Relaxed structures from a DFT study of Na on Cd's site at the Te core of the Frank partial of interstitial type in CdTe (F-43m)

They can include metastable forms and reference structures, such as a clean host or a free molecule. Learned potentials proposed many of the starting structures, and made any amorphous part.

The defect in the dipole's cell (Cd311NaTe312, net moment 1 μB), relaxed in r2SCAN:
624
Lattice="24.1519 -24.6526 0.0031 23.9229 24.6526 -0.1369 0 0 18.5481" pbc="T T T"
Cd 41.645 2.281 -0.104
Te 33.548 3.316 -0.063
Cd 35.857 5.052 -0.062
Te 28.05 7.089 -0.079
Cd 22.597 8.011 -0.065
Cd 30.726 8.107 -0.106
Te 22.676 10.862 -0.087
Cd 25.371 11.79 -0.103
Cd 17.409 12.179 -0.065
Te 27.923 -15.616 -0.027
Cd 30.613 -14.766 -0.021
Te 14.683 -12.525 -0.002
Te 30.631 -11.95 -0.021
Te 22.633 -11.826 -0.027
Cd 33.403 -11.358 -0.015
Cd 25.302 -10.852 -0.027
Te 33.36 -8.504 -0.019
Cd 12.049 -8.164 0.016
Te 25.341 -8.012 -0.026
Cd 36.137 -7.952 -0.009
Cd 19.939 -7.17 -0.021
Cd 28.045 -7.112 -0.023
Cd 6.752 -5.095 0
Te 36.085 -5.075 0.03
Te 19.98 -4.31 -0.024
Te 28.106 -4.262 -0.019
Cd 30.848 -3.432 -0.012
Cd 22.651 -3.311 -0.024
Te 6.707 -2.279 0.006
Te 22.647 -0.454 -0.034
Te 30.866 -0.545 0.015
Cd 17.115 0.285 0.043
Cd 33.592 0.351 -0.01
Cd 25.363 0.459 -0.021
Te 17.044 3.314 0.036
Te 25.321 3.312 -0.039
Cd 28.044 4.231 -0.046
Cd 19.77 4.252 -0.015
Te 19.871 7.134 -0.047
Te 11.858 8.514 0.034
Cd 14.695 8.759 -0.018
Te 14.631 11.627 -0.03
Te 12.201 -5.338 0.052
Cd 14.633 -3.762 0.06
Cd 11.815 5.75 0.242
Te 14.603 -0.935 0.36
Cd 37.733 1.985 1.078
Cd 40.498 -1.374 2.01
Na 12.811 0.849 2.03
Te 8.016 1.502 2.017
Te 43.117 -2.347 2.109
Cd 45.486 2.394 2.13
Cd 24.117 23.221 2.139
Te 40.237 -5.815 2.188
Cd 42.988 -5.153 2.169
Te 10.843 -1.705 2.226
Te 40.342 1.409 2.207
Cd 5.337 2.395 2.173
Te 12.905 4.117 2.23
Te 37.397 4.518 2.236
Cd 39.955 5.771 2.15
Te 32.107 7.182 2.213
Cd 26.677 8.019 2.239
Cd 34.562 8.684 2.159
Te 26.732 10.868 2.215
Te 34.687 11.53 2.179
Cd 21.373 11.861 2.234
Cd 29.399 11.892 2.198
Te 21.408 14.697 2.205
Te 29.456 14.746 2.183
Cd 24.099 15.598 2.193
Cd 16.083 16.022 2.224
Cd 32.038 15.97 2.181
Te 24.1 18.431 2.166
Cd 26.753 19.411 2.169
Te 24.194 -23.26 2.269
Te 21.38 -19.442 2.291
Te 29.189 -19.444 2.268
Cd 24.003 -18.421 2.286
Te 16.007 -16.064 2.308
Te 31.924 -15.755 2.285
Te 23.956 -15.596 2.29
Cd 18.603 -14.898 2.296
Cd 26.614 -14.635 2.287
Te 34.688 -12.381 2.325
Te 18.648 -12.064 2.3
Cd 13.288 -11.76 2.325
Te 26.632 -11.806 2.294
Cd 21.262 -10.93 2.294
Cd 29.333 -10.937 2.296
Te 37.425 -9.061 2.303
Te 13.432 -8.925 2.345
Te 21.314 -8.082 2.296
Te 29.365 -8.102 2.298
Cd 15.978 -7.617 2.29
Cd 32.117 -7.37 2.295
Cd 23.983 -7.083 2.296
Te 8.204 -5.854 2.297
Te 16.096 -4.777 2.267
Cd 10.75 -4.527 2.33
Te 32.144 -4.501 2.307
Te 24.033 -4.233 2.295
Cd 18.602 -3.394 2.306
Cd 26.74 -3.318 2.301
Te 2.832 -2.406 2.3
Cd 8.089 -1.332 2.28
Te 18.626 -0.517 2.333
Te 26.761 -0.464 2.302
Cd 29.486 0.433 2.33
Cd 21.295 0.473 2.305
Te 21.193 3.335 2.299
Te 29.445 3.298 2.276
Cd 23.925 4.232 2.285
Cd 32.142 4.279 2.251
Cd 15.721 4.593 2.282
Cd 7.682 6.094 2.269
Te 23.97 7.083 2.256
Te 15.845 7.503 2.292
Cd 18.602 8.215 2.273
Te 18.642 11.071 2.255
Cd 13.34 12.728 2.29
Cd 34.926 -3.825 2.366
Te 34.894 -0.887 2.353
Cd 10.544 9.444 2.388
Te 14.611 -1.022 4.037
Cd 37.072 0.023 4.002
Te 39.052 -2.05 4.338
Cd 44.386 -1.418 4.439
Cd 25.489 -22.239 4.543
Cd 38.914 -4.836 4.505
Cd 14.679 -3.831 4.516
Te 3.985 1.443 4.483
Te 44.279 1.39 4.457
Te 41.381 5.08 4.48
Cd 11.759 5.385 4.495
Te 35.962 7.915 4.477
Cd 30.729 8.111 4.531
Cd 38.49 9.274 4.493
Te 30.769 10.985 4.516
Cd 25.375 11.793 4.534
Cd 33.3 12.335 4.499
Te 25.424 14.636 4.51
Te 17.366 14.983 4.544
Cd 28.087 15.632 4.501
Cd 20.111 15.695 4.523
Te 20.123 18.515 4.488
Te 28.096 18.471 4.479
Cd 22.805 19.408 4.487
Te 22.861 22.238 4.459
Te 25.291 -19.414 4.597
Cd 20.069 -18.518 4.616
Cd 27.927 -18.443 4.593
Te 20 -15.705 4.619
Te 27.919 -15.623 4.6
Cd 30.605 -14.772 4.588
Cd 22.63 -14.654 4.613
Te 14.696 -12.537 4.634
Te 30.63 -11.953 4.611
Te 22.631 -11.822 4.617
Cd 17.254 -11.253 4.626
Cd 33.393 -11.323 4.637
Cd 25.301 -10.85 4.615
Te 9.514 -9.474 4.633
Te 33.359 -8.481 4.621
Te 17.358 -8.407 4.627
Cd 12.03 -8.081 4.643
Te 25.342 -8.011 4.618
Cd 36.14 -7.949 4.627
Cd 19.941 -7.182 4.619
Cd 28.046 -7.111 4.619
Cd 6.783 -5.082 4.601
Te 19.99 -4.323 4.62
Te 28.106 -4.261 4.624
Cd 30.848 -3.435 4.626
Cd 22.658 -3.314 4.618
Te 6.778 -2.257 4.592
Cd 4.106 -1.376 4.604
Te 22.669 -0.458 4.627
Cd 17.069 0.348 4.596
Cd 33.588 0.352 4.632
Cd 25.38 0.46 4.628
Cd 8.828 2.347 4.552
Cd 41.627 2.28 4.558
Te 16.989 3.345 4.594
Te 25.329 3.313 4.604
Te 33.548 3.317 4.575
Cd 19.74 4.245 4.602
Cd 28.05 4.235 4.594
Te 8.948 5.149 4.595
Cd 35.854 5.059 4.575
Te 19.87 7.13 4.592
Te 28.053 7.091 4.558
Cd 22.596 8.007 4.576
Te 11.837 8.25 4.632
Cd 14.636 8.72 4.6
Te 22.681 10.86 4.551
Te 14.591 11.585 4.609
Cd 17.372 12.15 4.57
Te 12.143 -5.242 4.679
Te 36.088 -5.071 4.669
Te 30.863 -0.547 4.657
Cd 11.675 -1.158 4.818
Te 11.58 1.759 4.976
Cd 37.715 1.993 5.675
Cd 40.488 -1.375 6.656
Te 40.232 -5.815 6.824
Cd 42.982 -5.153 6.809
Te 43.107 -2.347 6.757
Te 7.63 1.369 6.846
Cd 45.549 2.388 6.755
Cd 39.946 5.776 6.793
Cd 34.563 8.687 6.799
Te 34.692 11.534 6.815
Cd 29.398 11.89 6.835
Te 21.408 14.692 6.839
Te 29.455 14.743 6.82
Cd 24.101 15.595 6.827
Cd 32.035 15.97 6.81
Te 24.115 18.428 6.8
Cd 26.771 19.411 6.795
Cd 24.136 23.239 6.766
Te 24.269 -23.241 6.885
Te 21.389 -19.449 6.929
Te 29.198 -19.406 6.921
Cd 24.008 -18.426 6.916
Te 31.91 -15.717 6.918
Te 23.966 -15.6 6.927
Cd 18.598 -14.894 6.939
Cd 26.626 -14.643 6.925
Te 34.694 -12.416 6.931
Te 18.647 -12.059 6.949
Te 26.634 -11.812 6.931
Cd 13.292 -11.746 6.94
Cd 21.262 -10.926 6.939
Cd 29.335 -10.945 6.931
Te 37.422 -9.062 6.939
Te 13.435 -8.906 6.943
Te 21.309 -8.079 6.944
Te 29.368 -8.107 6.936
Cd 15.95 -7.526 6.918
Cd 32.118 -7.361 6.943
Cd 23.979 -7.083 6.938
Te 8.18 -5.852 6.937
Te 16.031 -4.667 6.867
Te 32.148 -4.494 6.947
Te 24.027 -4.234 6.945
Cd 18.586 -3.38 6.915
Cd 26.735 -3.32 6.944
Te 2.851 -2.402 6.91
Cd 8.151 -1.436 6.904
Te 18.531 -0.501 6.907
Cd 21.226 0.473 6.912
Te 40.306 1.406 6.854
Cd 5.029 2.437 6.892
Te 21.166 3.335 6.923
Te 29.446 3.297 6.916
Cd 23.906 4.224 6.915
Cd 32.143 4.28 6.89
Te 37.392 4.513 6.872
Cd 7.705 6.146 6.91
Te 23.97 7.076 6.893
Te 32.108 7.184 6.85
Te 15.813 7.478 6.929
Cd 26.676 8.015 6.876
Cd 18.587 8.206 6.907
Cd 10.547 9.391 6.911
Te 26.732 10.865 6.853
Te 18.634 11.062 6.888
Cd 21.368 11.855 6.866
Cd 13.337 12.73 6.931
Cd 16.08 16.022 6.86
Te 16.002 -16.059 6.954
Cd 10.717 -4.53 7.032
Cd 34.931 -3.815 7.004
Te 34.909 -0.875 6.989
Te 26.759 -0.466 6.955
Cd 29.483 0.432 6.973
Cd 15.931 4.531 6.974
Te 12.989 4.668 7.121
Te 10.865 -1.733 7.38
Te 12.003 2.079 7.663
Cd 37.071 0.035 8.668
Te 14.553 -0.89 8.834
Cd 9.203 2.507 8.818
Te 39.041 -2.054 8.981
Cd 38.912 -4.841 9.146
Cd 44.404 -1.419 9.074
Te 44.296 1.39 9.068
Te 41.388 5.08 9.111
Te 35.965 7.918 9.115
Cd 38.483 9.302 9.132
Cd 33.297 12.328 9.133
Te 25.422 14.635 9.147
Cd 28.085 15.628 9.137
Te 20.138 18.528 9.122
Te 28.085 18.466 9.121
Cd 22.822 19.417 9.116
Te 22.884 22.245 9.087
Cd 25.429 -22.234 9.249
Te 25.284 -19.409 9.239
Cd 27.918 -18.436 9.241
Te 27.928 -15.618 9.247
Cd 22.634 -14.658 9.246
Te 17.329 -8.367 9.246
Cd 14.654 -3.74 9.155
Te 6.766 -2.287 9.233
Cd 4.097 -1.407 9.234
Te 22.611 -0.451 9.248
Te 3.908 1.412 9.239
Cd 41.644 2.281 9.173
Te 25.314 3.308 9.236
Te 33.548 3.318 9.213
Cd 28.038 4.228 9.229
Cd 35.856 5.058 9.213
Te 9.055 5.249 9.214
Te 19.871 7.136 9.225
Te 28.048 7.086 9.196
Cd 22.597 8.011 9.209
Cd 30.724 8.106 9.169
Te 22.678 10.862 9.187
Te 30.766 10.981 9.153
Te 14.635 11.635 9.243
Cd 25.374 11.792 9.17
Cd 17.413 12.183 9.209
Te 17.386 15.011 9.179
Cd 20.132 15.71 9.158
Cd 20.074 -18.515 9.25
Te 20.001 -15.702 9.256
Cd 30.618 -14.768 9.253
Te 14.679 -12.506 9.271
Te 30.633 -11.952 9.251
Te 22.634 -11.826 9.255
Cd 33.404 -11.359 9.252
Cd 17.237 -11.218 9.254
Cd 25.304 -10.853 9.251
Te 9.508 -9.484 9.264
Te 33.361 -8.505 9.252
Cd 12.052 -8.156 9.277
Te 25.341 -8.013 9.256
Cd 36.138 -7.953 9.265
Cd 19.923 -7.16 9.253
Cd 28.045 -7.114 9.254
Te 12.216 -5.326 9.295
Cd 6.775 -5.108 9.268
Te 36.085 -5.076 9.304
Te 19.948 -4.298 9.254
Te 28.105 -4.264 9.262
Cd 30.847 -3.433 9.265
Cd 22.628 -3.31 9.254
Te 30.864 -0.547 9.296
Cd 17.076 0.317 9.252
Cd 33.59 0.353 9.267
Cd 25.335 0.454 9.26
Te 17.03 3.328 9.307
Cd 19.758 4.254 9.253
Te 11.858 8.54 9.302
Cd 14.696 8.766 9.259
Cd 11.822 5.783 9.57
Cd 37.731 1.99 10.352
Cd 40.494 -1.374 11.285
Te 8.052 1.545 11.286
Cd 42.99 -5.153 11.443
Te 43.113 -2.346 11.386
Cd 13.718 -1.006 11.394
Cd 5.352 2.39 11.449
Cd 45.486 2.389 11.405
Cd 39.955 5.781 11.424
Cd 34.56 8.69 11.433
Te 24.112 18.433 11.44
Cd 26.767 19.411 11.442
Cd 24.148 23.217 11.412
Te 24.195 -23.266 11.547
Te 40.238 -5.813 11.461
Te 15.987 -4.655 11.522
Cd 8.049 -1.256 11.501
Te 40.339 1.41 11.481
Te 29.44 3.296 11.55
Te 12.869 4.101 11.513
Cd 32.138 4.279 11.526
Te 37.398 4.524 11.509
Cd 15.659 4.588 11.548
Te 5.046 5.204 11.54
Cd 7.692 6.09 11.545
Te 23.965 7.077 11.53
Te 32.107 7.183 11.487
Cd 26.672 8.015 11.513
Cd 18.599 8.216 11.545
Te 26.731 10.865 11.489
Te 18.646 11.073 11.529
Te 34.687 11.538 11.455
Cd 21.377 11.863 11.508
Cd 29.398 11.89 11.472
Te 21.414 14.699 11.479
Te 29.458 14.745 11.456
Cd 24.106 15.6 11.466
Cd 16.085 16.024 11.498
Cd 32.045 15.957 11.452
Te 21.387 -19.447 11.566
Cd 24.01 -18.426 11.561
Te 16.006 -16.053 11.58
Te 31.926 -15.756 11.561
Te 23.963 -15.6 11.565
Cd 18.597 -14.873 11.57
Cd 26.62 -14.638 11.562
Te 34.689 -12.366 11.598
Te 18.635 -12.036 11.575
Te 26.637 -11.81 11.568
Cd 13.286 -11.739 11.598
Cd 21.257 -10.92 11.568
Cd 29.338 -10.94 11.57
Te 37.428 -9.057 11.578
Te 13.421 -8.898 11.621
Te 21.299 -8.072 11.571
Te 29.368 -8.106 11.572
Cd 15.935 -7.517 11.556
Cd 32.12 -7.372 11.569
Cd 23.973 -7.081 11.571
Te 8.221 -5.863 11.571
Cd 10.789 -4.593 11.607
Te 32.146 -4.504 11.581
Te 24.015 -4.231 11.571
Cd 34.927 -3.826 11.64
Cd 18.554 -3.394 11.579
Cd 26.726 -3.321 11.576
Te 2.868 -2.405 11.569
Te 10.883 -1.75 11.591
Te 34.894 -0.888 11.626
Te 18.511 -0.507 11.585
Te 26.743 -0.466 11.579
Cd 29.472 0.43 11.606
Cd 21.216 0.47 11.57
Te 21.174 3.332 11.57
Cd 23.912 4.224 11.557
Te 15.844 7.504 11.565
Cd 13.343 12.732 11.564
Cd 10.543 9.462 11.657
Cd 37.071 0.024 13.274
Te 39.049 -2.05 13.613
Cd 44.392 -1.42 13.709
Te 44.277 1.388 13.731
Te 41.382 5.081 13.75
Cd 11.781 5.452 13.728
Te 22.868 22.238 13.723
Cd 25.498 -22.246 13.816
Cd 38.915 -4.836 13.779
Te 3.995 1.432 13.752
Cd 41.625 2.281 13.831
Cd 8.937 2.367 13.809
Te 33.548 3.318 13.847
Cd 35.853 5.064 13.847
Te 28.049 7.087 13.831
Te 35.963 7.92 13.75
Cd 30.725 8.108 13.805
Cd 38.489 9.287 13.764
Te 22.683 10.861 13.825
Te 30.766 10.983 13.791
Cd 25.378 11.796 13.808
Cd 17.38 12.156 13.843
Cd 33.297 12.331 13.777
Te 25.431 14.64 13.784
Te 17.371 14.988 13.818
Cd 28.094 15.637 13.776
Cd 20.116 15.698 13.796
Te 20.127 18.517 13.761
Te 28.112 18.478 13.754
Cd 22.81 19.409 13.758
Te 25.3 -19.419 13.871
Cd 20.069 -18.517 13.884
Cd 27.935 -18.446 13.865
Te 20.001 -15.704 13.882
Te 27.924 -15.626 13.875
Cd 30.611 -14.774 13.864
Cd 22.632 -14.653 13.882
Te 14.694 -12.522 13.904
Te 30.632 -11.955 13.887
Te 22.632 -11.821 13.885
Cd 33.393 -11.321 13.914
Cd 17.237 -11.198 13.892
Cd 25.303 -10.851 13.885
Te 9.505 -9.478 13.917
Te 33.36 -8.479 13.897
Te 17.315 -8.346 13.892
Cd 12.025 -8.104 13.941
Te 25.342 -8.012 13.886
Cd 36.142 -7.948 13.901
Cd 19.92 -7.171 13.891
Cd 28.047 -7.113 13.891
Cd 6.802 -5.08 13.874
Te 36.089 -5.071 13.943
Te 19.951 -4.308 13.891
Te 28.105 -4.264 13.892
Cd 14.678 -3.898 13.92
Cd 30.848 -3.437 13.897
Cd 22.63 -3.311 13.889
Te 6.852 -2.248 13.854
Cd 4.161 -1.388 13.871
Te 22.616 -0.453 13.891
Te 30.862 -0.549 13.926
Cd 17.096 0.407 13.903
Cd 33.587 0.352 13.903
Cd 25.339 0.454 13.895
Te 25.318 3.307 13.876
Te 16.981 3.364 13.865
Cd 28.041 4.229 13.868
Cd 19.738 4.252 13.878
Te 8.97 5.168 13.874
Te 19.869 7.134 13.866
Cd 22.597 8.009 13.851
Te 11.843 8.298 13.913
Cd 14.648 8.73 13.869
Te 14.599 11.595 13.884
Te 12.131 -5.263 13.996
Te 14.57 -1.039 14
Cd 11.46 -1.104 14.226
Te 11.684 1.76 14.164
Cd 37.715 1.995 14.945
Cd 40.491 -1.375 15.927
Te 43.109 -2.347 16.026
Cd 45.55 2.387 16.026
Cd 24.145 23.238 16.027
Te 40.233 -5.815 16.097
Cd 42.983 -5.153 16.081
Te 7.649 1.377 16.064
Te 40.304 1.406 16.127
Te 37.392 4.514 16.142
Cd 39.946 5.777 16.062
Te 32.107 7.182 16.123
Cd 26.675 8.015 16.15
Cd 34.562 8.685 16.073
Te 26.731 10.865 16.127
Te 34.691 11.532 16.092
Cd 21.368 11.854 16.141
Cd 29.398 11.891 16.11
Te 21.409 14.692 16.113
Te 29.454 14.746 16.098
Cd 24.102 15.596 16.1
Cd 16.081 16.023 16.134
Cd 32.031 15.98 16.094
Te 24.117 18.429 16.072
Cd 26.772 19.413 16.066
Te 24.27 -23.242 16.156
Te 21.389 -19.45 16.197
Te 29.202 -19.407 16.197
Cd 24.008 -18.427 16.184
Te 16.002 -16.058 16.221
Te 31.911 -15.719 16.198
Te 23.966 -15.6 16.197
Cd 18.597 -14.891 16.197
Cd 26.626 -14.643 16.196
Te 34.694 -12.409 16.211
Te 18.645 -12.056 16.193
Cd 13.294 -11.755 16.221
Te 26.634 -11.812 16.203
Cd 21.261 -10.925 16.205
Cd 29.335 -10.944 16.205
Te 37.423 -9.06 16.214
Te 13.44 -8.915 16.236
Te 21.307 -8.078 16.203
Te 29.369 -8.107 16.209
Cd 15.951 -7.523 16.241
Cd 32.118 -7.361 16.218
Cd 23.978 -7.083 16.203
Te 8.175 -5.841 16.225
Te 32.149 -4.494 16.22
Te 24.025 -4.233 16.201
Cd 18.575 -3.39 16.216
Cd 26.733 -3.32 16.21
Te 2.862 -2.4 16.163
Te 18.515 -0.505 16.221
Te 26.755 -0.466 16.209
Cd 29.481 0.431 16.239
Cd 21.217 0.471 16.213
Cd 5.045 2.436 16.153
Te 21.164 3.334 16.197
Te 29.445 3.297 16.187
Cd 23.905 4.222 16.191
Cd 32.143 4.279 16.162
Cd 7.709 6.143 16.184
Te 23.969 7.075 16.167
Te 15.812 7.473 16.201
Cd 18.586 8.204 16.183
Cd 10.546 9.4 16.204
Te 18.633 11.06 16.162
Cd 13.339 12.731 16.205
Te 16.017 -4.665 16.279
Cd 10.714 -4.518 16.346
Cd 34.932 -3.815 16.277
Cd 8.099 -1.431 16.258
Te 34.912 -0.875 16.26
Cd 15.933 4.526 16.264
Te 12.991 4.643 16.37
Te 10.813 -1.724 16.791
Te 11.976 2.061 16.884
Cd 37.075 0.033 17.938
Cd 9.144 2.488 18.101
Te 39.045 -2.055 18.253
Cd 44.405 -1.418 18.342
Te 44.297 1.391 18.34
Te 22.884 22.246 18.348
Cd 38.912 -4.841 18.42
Te 41.387 5.079 18.382
Te 35.964 7.911 18.388
Cd 38.485 9.285 18.405
Te 30.766 10.981 18.428
Cd 33.295 12.33 18.409
Te 25.416 14.633 18.422
Cd 28.078 15.626 18.414
Cd 20.129 15.708 18.431
Te 20.136 18.526 18.395
Te 28.069 18.463 18.398
Cd 22.819 19.417 18.387
Cd 25.429 -22.229 18.517
Te 25.278 -19.404 18.512
Cd 20.073 -18.516 18.517
Cd 27.913 -18.433 18.511
Te 19.999 -15.703 18.517
Cd 22.631 -14.659 18.515
Cd 17.251 -11.266 18.522
Te 9.503 -9.483 18.544
Te 17.366 -8.421 18.516
Cd 4.049 -1.399 18.514
Te 3.907 1.421 18.5
Te 9.047 5.231 18.493
Te 17.383 15.008 18.453
